Computed values

crystal; space group; case; theory; remark; overall reaction energy per removed atom [eV]
MnCl2(10-14); -; reaction Mn* + 2 Cl* + NMe3(g) → Mn vacancy + MnCl2(NMe3)(g) at a top Mn atom (originally bonded to 5 Cl), 1.58 nm² cell; HSE06-D3(BJ)//r²SCAN+rVV10; not checked against measurements; 1.84
α-AlF3(01-12) carrying one AlF3 adspecies; -; reaction Al* + 3 F* + 2 CH3COOH(g) → AlF(CH3COO)2(g) + 2 HF(g) at the added Al atom (originally bonded to 5 F), 1.92 nm² cell; ωB97M-V//r²SCAN+rVV10; r2SCAN+rVV10 missed its lab check on which materials etch; 2.89
bulk SnO2; P42/mnm; etch reaction SnO2(s) + 4 CF3COOH(g) → Sn(CF3COO)4(g) + 2 H2O(g); rev-vdW-DF2//r²SCAN+rVV10; only r2SCAN+rVV10 has a lab check's verdict; 0.42
CaF2(111); -; reaction Ca* + 2 F* + 2 C2H6(g) → Ca vacancy + Ca(C2H5)2(g) + 2 HF(g) at a top Ca atom (originally bonded to 7 F), 1.52 nm² cell; RPBE//r²SCAN+rVV10; r2SCAN+rVV10 missed its lab check on which materials etch; 10.51
bulk YF3 crystal; Pnma; etch reaction YF3(s) + 3 H(Me2amd)(g) → Y(Me2amd)3(g) + 3 HF(g) (Me2amd = N,N'-dimethylacetamidinate); RPBE//r²SCAN+rVV10; only r2SCAN+rVV10 has a lab check's verdict; 4.33
CuCl2(001); -; reaction Cu* + 2 Cl* + 2 CH3COOH(g) → Cu vacancy + Cu(CH3COO)2(g) + 2 HCl(g) at a top Cu atom (originally bonded to 4 Cl), 1.67 nm² cell; RPBE//r²SCAN+rVV10; "r2SCAN+rVV10 missed its lab check on which materials etch; a lower magnetic state may exist; its electronic state is in doubt"; 1.73
GaF3(01-12) surface at its five-coordinated site; -; reaction Ga* + 3 F* + 2 SiH4(g) → Ga vacancy + GaH2F(g) + 2 SiH3F(g) at a top Ga atom (originally bonded to 5 F), 2.01 nm² cell; HSE06-D3(BJ)//r²SCAN+rVV10; r2SCAN+rVV10 missed its lab check on which materials etch; 3.01
adatom on Fe(110); -; reaction Fe* + 2 HCl(g) + 2 PMe3(g) → FeCl2(PMe3)2(g) + H2(g) at the added Fe atom (originally bonded to 4 Fe), 1.44 nm² cell; RPBE//r²SCAN+rVV10; not checked against measurements; -2.08
fluorinated bixbyite In2O3(111), F areal density 3.4 × 10¹⁴ cm⁻²; -; reaction In* + 3 F* + 2 NH3(g) → In vacancy + InF(NH2)2(g) + 2 HF(g) at a top In atom (originally bonded to 3 O and 3 F), 1.78 nm² cell; HSE06-D3(BJ)//r²SCAN+rVV10; r2SCAN+rVV10 missed its lab check on which materials etch; 6.88
bulk FeF3 crystal; R-3c; etch reaction FeF3(s) + 3 Hhfac(g) → Fe(hfac)3(g) + 3 HF(g); HSE06-D3(BJ)//r²SCAN+rVV10; "only r2SCAN+rVV10 has a lab check's verdict; another spin state is close in energy"; 1.14
FeCl2(10-14); -; reaction Fe* + 2 Cl* + 2 NH3(g) → Fe vacancy + FeCl2(NH3)2(g) at a top Fe atom (originally bonded to 5 Cl), 1.50 nm² cell; HSE06-D3(BJ)//r²SCAN+rVV10; "not checked against measurements; includes a rearrangement of the surface; the vacancy's form may be peculiar to r2SCAN+rVV10"; 1.46
BaF2(111); -; reaction Ba* + 2 F* + SiCl4(g) → Ba vacancy + BaFCl(g) + SiFCl3(g) at a top Ba atom (originally bonded to 7 F), 1.48 nm² cell; HSE06-D3(BJ)//r²SCAN+rVV10; r2SCAN+rVV10 missed its lab check on which materials etch; 5.09
bulk W; Im-3m; etch reaction W(s) + 6 CO(g) → W(CO)6(g); RPBE//r²SCAN+rVV10; not checked against measurements; -4.41
fluorinated anatase TiO2(101) (10.3 F nm⁻²); -; reaction Ti* + 4 F* + 2 NH3(g) → Ti vacancy + TiF4(NH3)2(g) at a top Ti atom (originally bonded to 4 O and 2 F), 1.16 nm² cell; ωB97M-V//r²SCAN+rVV10; not checked against measurements; 2.06
bulk NiF2 crystal; P42/mnm; etch reaction NiF2(s) + HI(g) → NiFI(g) + HF(g); r²SCAN+rVV10; -; 2.76
a-SiO2 carrying 1.4 free OH nm⁻²; -; reaction Si* + 4 CH3OH(g) → Si vacancy holding 4 H + Si(OCH3)4(g) at a top Si atom (originally bonded to 4 O), 1.45 nm² cell; rev-vdW-DF2//r²SCAN+rVV10; "r2SCAN+rVV10 missed its lab check on which materials etch; a state may be metastable; another Si also takes a fifth neighbour, which the equation doesn't show; one patch of a glass that a learned potential made; the site is in a strained three-membered ring; the surface is metastable, as it has a lower form"; -2.36
amorphous HfOF2; -; reaction Hf* + 4 F* + 3 HI(g) → Hf vacancy + HfFI3(g) + 3 HF(g) at a top Hf atom (originally bonded to 6 F), 1.39 nm² cell; ωB97M-V//r²SCAN+rVV10; "r2SCAN+rVV10 missed its lab check on which materials etch; one site of one small amorphous model"; 4.07
bare bixbyite Sc2O3(111); -; reaction Sc* + 3 CF3COOH(g) → Sc vacancy holding 3 H + Sc(CF3COO)3(g) at a top Sc atom (originally bonded to 5 O), 1.67 nm² cell; ωB97M-V//r²SCAN+rVV10; r2SCAN+rVV10 missed its lab check on which materials etch; -0.50
fluorinated (-111)-oriented slab of monoclinic HfO2 with 18.3 × 10¹⁴ fluorine atoms per cm²; -; "reaction Hf* + 4 F* + 3 Hacac(g) → Hf vacancy + HfF(acac)3(g) + 3 HF(g) at a top Hf atom (originally bonded to 6 F; already out on the surface, 6.3 Å from its lattice site), in a rebuilt form of the surface, 1.31 nm² cell"; RPBE//r²SCAN+rVV10; "r2SCAN+rVV10 missed its lab check on which materials etch; the surface has many rebuilt forms, and lower ones may exist; the surface is metastable, as it has a lower form"; 1.88
fluorinated α-Al2O3(0001), with 15.3 F per nm²; -; reaction Al* + 3 F* + 2 PEt3(g) → Al vacancy + AlF3(PEt3)2(g) at a top Al atom (originally bonded to 3 O and 3 F), 1.37 nm² cell; r²SCAN+rVV10; not checked against measurements; 2.38
HfF4(100); -; reaction Hf* + 4 F* + 2 CH3CN(g) → Hf vacancy + HfF4(CH3CN)2(g) at a top Hf atom (originally bonded to 6 F), 1.52 nm² cell; ωB97M-V//r²SCAN+rVV10; not checked against measurements; 2.33
bulk LaCl3 crystal; P63/m; etch reaction LaCl3(s) + 2 CF3COOH(g) → LaCl(CF3COO)2(g) + 2 HCl(g); HSE06-D3(BJ)//r²SCAN+rVV10; only r2SCAN+rVV10 has a lab check's verdict; 3.30
chlorinated monoclinic HfO2(-111), with 9.2 Cl per nm²; -; reaction Hf* + 4 Cl* + 2 CF3COOH(g) → Hf vacancy + HfCl2(CF3COO)2(g) + 2 HCl(g) at a top Hf atom (originally bonded to 4 O and 3 Cl), 1.31 nm² cell; r²SCAN+rVV10; "this method missed its lab check on which materials etch; includes the strain of a crowded layer; may include a rearrangement of the surface"; 1.58
ZrF4(-111) in the β phase; -; reaction Zr* + 4 F* + 4 HI(g) → Zr vacancy + ZrI4(g) + 4 HF(g) at a top Zr atom (originally bonded to 6 F), 1.80 nm² cell; HSE06-D3(BJ)//r²SCAN+rVV10; r2SCAN+rVV10 missed its lab check on which materials etch; 3.16
CuI(110); -; reaction Cu* + I* + PMe3(g) → Cu vacancy + CuI(PMe3)(g) at a top Cu atom (originally bonded to 3 I), 1.52 nm² cell; HSE06-D3(BJ)//r²SCAN+rVV10; "not checked against measurements; includes a rearrangement of the surface; the vacancy's form may be peculiar to r2SCAN+rVV10"; 2.22
bulk CuCl; F-43m; etch reaction CuCl(s) + DME(g) → CuCl(DME)(g) (DME = 1,2-dimethoxyethane); rev-vdW-DF2//r²SCAN+rVV10; only r2SCAN+rVV10 has a lab check's verdict; 0.77
MgCl2(10-14); -; reaction Mg* + 2 Cl* + CNCH3(g) → Mg vacancy + MgCl2(CNCH3)(g) at a top Mg atom (originally bonded to 5 Cl), 1.56 nm² cell; RPBE//r²SCAN+rVV10; not checked against measurements; 1.09
InF3(01-12); -; reaction In* + 3 F* + 2 CH3SH(g) → In vacancy + InF(SCH3)2(g) + 2 HF(g) at a top In atom (originally bonded to 6 F), 1.17 nm² cell; ωB97M-V//r²SCAN+rVV10; r2SCAN+rVV10 missed its lab check on which materials etch; 4.05
ScF3(100) surface at its five-coordinated site; -; reaction Sc* + 3 F* + 3 H2O(g) → Sc vacancy + Sc(OH)3(g) + 3 HF(g) at a top Sc atom (originally bonded to 5 F), 1.62 nm² cell; HSE06-D3(BJ)//r²SCAN+rVV10; "r2SCAN+rVV10 missed its lab check on which materials etch; includes a rearrangement of the surface; the vacancy's form may be peculiar to r2SCAN+rVV10"; 7.64
ZnF2(110); -; reaction Zn* + 2 F* + 2 CF3COOH(g) → Zn vacancy + Zn(CF3COO)2(g) + 2 HF(g) at a top Zn atom (originally bonded to 5 F), 1.65 nm² cell; ωB97M-V//r²SCAN+rVV10; r2SCAN+rVV10 missed its lab check on which materials etch; 3.38
SrF2(111); -; reaction Sr* + 2 F* + 2 SiBr4(g) → Sr vacancy + SrBr2(g) + 2 SiFBr3(g) at a top Sr atom (originally bonded to 7 F), 1.29 nm² cell; r²SCAN+rVV10; this method missed its lab check on which materials etch; 4.88
bare MgO(100); -; reaction Mg* + 2 HCl(g) + PEt3(g) → Mg vacancy holding 2 H + MgCl2(PEt3)(g) at a top Mg atom (originally bonded to 5 O), 1.41 nm² cell; r²SCAN+rVV10; not checked against measurements; -0.24